DFT results

compound; symmetry; system; functional; remark; result
gas-phase dissociation Mg(OH)(OEt)⁻ → Mg(OEt)⁻ + OH; -; -; ωB97M-V//ωB97X-D3(BJ); not checked against measurements; D(0 K) 3.63 eV
baddeleyite (zirconium dioxide); -; substitutional Si on the Zr site (SiZr), spin magnetic moments of 0 and 1 μB in charge states 0 and -1, respectively, metastable in charge state -1; HISS; "the host also self-traps holes; such values missed their lab check"; vertical emission energy for recombination of a valence band hole with the defect in charge state -1 4.94 eV
amorphous In-Ga-Zn oxide (In:Ga:Zn = 5:1:3); -; O atom (bonded to 4 In at 2.18 to 2.33 Å), defect-free, quenched sample 4; HSE06 on r2SCAN geometries; "such values missed their lab check; a learned potential made the glass"; ¹⁷O QCC (C_Q) 2.30 MHz
gas-phase reaction TaBr4 → TaBr3 + Br; -; -; ωB97M(2)//PBE0-D3(BJ); a ground state's spin is unsure; enthalpy of bond dissociation at 298 K 372.5 kJ mol⁻¹
single Ru adatom on Co(0001) with 0.25 ML Pb substituted into the top layer; -; -; r2SCAN+rVV10; "this method missed its lab check on metal adatoms; the adatom is metastable, as it's lower once it enters or rearranges the surface; the added element's arrangement is assumed"; atomic adsorption energy with respect to the isolated atom (negative means binding) -5.012 eV
the gas-phase dissociation RhH(PF3)4 → RhH(PF3)3 + PF3; -; -; r2SCAN-D4//ωB97X-D3(BJ); not checked against measurements; bond cleavage energy at 0 K 1.48 eV
gas-phase reaction ZrEt(OMe)3 → ZrH(OMe)3 + C2H4; -; -; transition-state theory on r2SCAN-D4//PBE0-D3(BJ); not checked against measurements; "log10 k∞ (s⁻¹) at 200 °C -1.8; log10 k∞ (s⁻¹) at 300 °C 0.7; log10 k∞ (s⁻¹) at 400 °C 2.5"
Cl-covered Si(001)-2×1, strained by +1.5% in its plane; -; reaction H(g) + Cl* → HCl(g) (abstraction by a radical) at a surface Si atom, 2.44 nm² cell; HSE06-D3(BJ)//r2SCAN+rVV10 with a ωB97M-V cluster correction; r2SCAN+rVV10 missed its lab check on barriers; "activation energy from the adsorbed state 0.50 eV; TS energy vs. separated reactants 0.52 eV; reverse activation energy from the adsorbed products 0.96 eV; overall energy barrier including desorption (largest rise from any state to a later one) 0.52 eV"
gaseous Hf(NMe2)(OH); -; name: (dimethylamido)(hydroxo)hafnium; PBE0-D3(BJ)//ωB97X-D3(BJ); not checked against measurements; "IP_vert 6.24 eV; adiabatic IE 5.90 eV; electron affinity (adiabatic) 0.24 eV; vertical detachment energy of the anion 0.46 eV"
gas-phase dissociation AlCl(SMe)⁺ → AlCl⁺ + SMe; -; -; ωB97M-V//ωB97X-D3(BJ); not checked against measurements; D(0 K) 3.75 eV
B11 AgZr; -; r2SCAN-optimized geometry; LAK + Boltzmann transport with a constant mean free path; "the same calculation in r2SCAN missed its lab check; a component's sign depends on the scattering that is assumed"; "low-field Hall coefficient R0 for H ∥ a at T = 295 K 1.74 ×10⁻¹⁰ m³/C; low-field ordinary RH (295 K, H ∥ c) -0.449 ×10⁻¹⁰ m³/C; ordinary Hall effect (OHE) coefficient averaged over orientations at 295 K (weak field, negative for electrons) 1.01 ×10⁻¹⁰ m³/C"
Al₃Pd₂; P3̄m1; Al vacancy (VAl), Al site with multiplicity 1 and Wyckoff letter a; PBEsol + defect scattering theory; not checked against measurements; orientationally averaged specific residual resistivity (dilute limit) 13.4 μΩ cm per at.%
SrHfO₃ with the perovskite structure; -; orthorhombic Pnma film, (110) epitaxy, isotropic in-plane strain +2%; DD-PBE0 on r2SCAN+rVV10 geometries; not checked against measurements; calculated VBM–CBM gap 6.17 eV
an isolated pair of neutral Br and Cs atoms; -; lowest electronic state found; scalar-relativistic r2SCAN; -; "highest occupied molecular orbital energy at a separation of 0.7 Å -3.62 eV; highest occupied molecular orbital energy at a separation of 0.8 Å -3.12 eV; highest occupied molecular orbital energy at a separation of 0.9 Å -2.80 eV; highest occupied molecular orbital energy at a separation of 1 Å -2.42 eV; highest occupied molecular orbital energy at a separation of 1.1 Å -2.05 eV; highest occupied molecular orbital energy at a separation of 1.2 Å -2.58 eV"
ZrO₂ with the monoclinic P21/c structure, Zn acceptors on 3.12% of the cation sublattice, O-site vacancies (1.56%) providing charge compensation; -; coherent with the (111) plane of the polar phase at +2% biaxial strain, in its own most stable orientation, one SQS supercell (Zr₃₁ZnO₆₃); LDA; not checked against measurements; "direction-averaged clamped-strain static permittivity 20.9; clamped static out-of-plane κ for a long axis about 55° and a 2-fold axis about 55° to the film normal, the normal lying in the obtuse angle 21.8; mean high-frequency relative permittivity 5.42; lowest principal static dielectric constant at constant strain 18.3; ε2^S (static, ε1^S ≤ ε2^S ≤ ε3^S, principal values) 21.6; greatest principal value of the static relative permittivity tensor at zero strain change 22.8"
non-crystalline Si₄O₅N₂; -; one Ar atom, guest stationary in the most stable position of one cell, its centre 2.66 Å from the nearest atom of the empty glass, nearest guest–host pair Ar–O at 2.81 Å; r2SCAN+rVV10; a learned potential made the glass; "ω_harm of the guest (highest mode, fixed host) 160 1/cm; harmonic vibrational frequency of the guest's 2nd highest mode with the glass atoms frozen 100 1/cm; rigid-host harmonic frequency ω of guest mode 3 (in descending order of frequency) 60 1/cm"
intermediate species in the vapor-phase ligand exchange of Ga(CH₃)₃ with TiCl₄ producing Ga(CH₃)₂Cl and Ti(CH₃)Cl₃; -; singlet, both breaking and forming bonds present; ωB97X-D3(BJ); -; "gallium–carbon distance for the bond that the reaction cleaves 2.07 Å; MBO of the Ga–C bond that breaks in the reaction 0.63; titanium–chlorine distance for the bond that the reaction cleaves 2.40 Å; MBO of the Ti–Cl bond that breaks in the reaction 0.74; Ga-Cl internuclear distance for the bond formed in going from reactants to products 2.38 Å; Mayer bond order of the new Ga–Cl bond made by the reaction 0.44"
zinc blende GaN with Ti on 12.5% of the cation sites and compensating vacancies on 4.17% of the cation sites; -; stress-free, one quasi-random Ga40Ti6N48 cell; r2SCAN+rVV10; -; crystal volume per cation-sublattice site 22.85 Å^3
amorphous InGaZnO₄ quenched at 270 K/ps; -; "In atom (bonded to 6 O; 3.86 Å from the defect) at an O vacancy (charge 0; the missing O was bonded to 1 In, 1 Ga and 2 Zn; nearest metals Ga at 1.5 Å, Zn at 1.8 Å, In at 2.3 Å, Zn at 2.6 Å and Ga at 3.4 Å)"; LAK on r2SCAN geometries; "such values missed their lab check, which had only other elements; a learned potential made the glass; the structure isn't a minimum in HSE06; includes a lasting rearrangement of the glass"; QCC C_Q for In-115 138 MHz
HfO₂:Ba (Pca2₁, 3.12% cation-site substitution, 1.56% of O sites vacant for charge balance); -; (111) film biaxially strained by -3%, one Hf₃₁BaO₆₃ SQS, P reversal in 32 f.u., lowest path found, path unconstrained; LDA; not checked against measurements; ferroelectric switching energy barrier 22.2 meV per formula unit
bare, unpassivated (0001) surface of the α polymorph of Al₂O₃; -; "surface O atom (bonded to 2 Al, and to Hf of the adsorbate; 0.1 Å above the adsorbate-free surface's top heavy atom) beside the adsorbed product of the step HfCl4 → HfCl3* + Cl*, adsorbed at an areal density of 0.73/nm²"; r2SCAN on r2SCAN+rVV10 geometries; the product may have lower forms; "Bader atomic charge q(O) in the electronic ground state -1.55 e; Bader charge on O in the core-hole state, including the charge of the hole -0.90 e"
isolated neutral Sr–Sr diatomic system; -; state: lowest found, ratio: interaction energy / unscreened nuclear repulsion energy; scalar-relativistic r2SCAN; not checked against measurements; "Coulomb screening function at an internuclear distance of 2.2 Å 0.000471; Coulomb screening function at an internuclear distance of 2.4 Å 0.000319; Coulomb screening function at an internuclear distance of 2.6 Å 0.000230; Coulomb screening function at an internuclear distance of 2.8 Å 0.000176; Coulomb screening function at an internuclear distance of 3 Å 0.000133; Coulomb screening function at an internuclear distance of 3.25 Å 7.75e-05"
diamond-cubic germanium; Fd3̄m; B–Sn complex (BGe–SnGe), at the measured lattice, charge -1, C3v symmetry, local vibrational mode: the highest of 2, 2-fold degenerate; r2SCAN; -; "KE(defect B)/KE(mode) 0.93; largest single-atom fractional contribution to the mode kinetic energy among the 3 Ge neighbors 2.13 Å away from the B of the defect 0.02; squared amplitude of the normalized mass-weighted eigenvector on a Ge atom 2.13 Å from the defect B, 2nd largest of 3 such values 0.02; mode KE fraction on one Ge at 2.13 Å from defect B (3rd highest of 3 values) 0.02"
gallium nitride; P6₃mc; O_N at the (0001) extrinsic stacking fault, in the q = +1 charge state; r2SCAN; not checked against measurements; "dopant segregation energy at the site closest to the fault plane, taken from the side of the polar fault with the lower dopant energy, negative values meaning segregation is favored 0.181 eV; minimum segregation energy over sites near the planar fault, for the side of the polar fault on which the defect has the lower energy, negative if bound to the fault 0.005 eV"